Computed values

With r2SCAN+rVV10, we obtain for (Ta2O5)0.389(WO3)0.347(GeO2)0.264 glass (remark: a learned potential made the glass) a harmonic phonon specific heat at 500 K of 0.379 J/g·K and a harmonic phonon specific heat at 600 K of 0.394 J/g·K.
Calculations on amorphous Sb23Ge7Se46Te24 with r2SCAN+rVV10 (remark: a learned potential made the glass) yield a harmonic phonon specific heat at 500 K of 0.246 J/g·K and a harmonic phonon specific heat at 600 K of 0.247 J/g·K.
With r2SCAN+rVV10, we obtain for amorphous Si60Al25B15 oxynitride with 42% N (remark: a learned potential made the glass) a harmonic phonon specific heat at 100 K of 0.217 J/g·K, a harmonic phonon specific heat at 150 K of 0.376 J/g·K, a harmonic phonon specific heat at 200 K of 0.518 J/g·K, a harmonic phonon specific heat at 250 K of 0.641 J/g·K, a harmonic phonon specific heat at room temperature of 0.744 J/g·K and a harmonic phonon specific heat at 400 K of 0.900 J/g·K.
Calculations on amorphous B50Si50 oxynitride with 30% N with r2SCAN+rVV10 (remark: a learned potential made the glass; the cells have voids) yield a harmonic phonon specific heat at 100 K of 0.249 J/g·K, a harmonic phonon specific heat at 150 K of 0.403 J/g·K, a harmonic phonon specific heat at 200 K of 0.543 J/g·K, a harmonic phonon specific heat at 250 K of 0.668 J/g·K, a harmonic phonon specific heat at room temperature of 0.777 J/g·K and a harmonic phonon specific heat at 400 K of 0.951 J/g·K.